In$_{5}$Ga$_{3}$P$_{6}$As$_{2}$ (#6), neutral phosphorus vacancy (site 1 of 6), 32-atom cell; r2SCAN meta-GGA; mean outward displacement of first-shell atoms from the defect site -0.148 Å; largest host-atom relaxation distance 0.650 Å
MoSi2-type Au$_{2}$Al, (101) surface plane, 15.6 Å film; DFT (PBEsol); vacuum work function 4.84 eV
Ga6AlP3As4 (Imm2); DFT (PBEsol); calculated largest energy gap near the Fermi level 1.131 eV; calculated energy of the lowest unoccupied state relative to the highest occupied state 1.131 eV
Ta$_{4}$AlGe (#97), (100) surface plane, 9.4 Å film; HSE06 hybrid DFT (remark: doubtful: it includes the strain energy of another functional's geometry); specific surface energy 2.93 J m-2
Hf5ZrGa2O2 (Amm2); SOGGA; cell volume per atom 15.9 Å^3/atom
CsRbCaCl$_{4}$ (#107), (100) surface plane, 5.3 Å film; GAM; electron affinity (EA) 1.41 eV
Mg$_{4}$PtSi$_{2}$ (#166); optB88-vdW (remark: doubtful: it includes the strain energy of another functional's geometry); formation energy per atom -0.35 eV/atom
Sc$_{5}$Sb$_{2}$P$_{2}$Se (#12); MS0; calculated band-gap energy 0.00 eV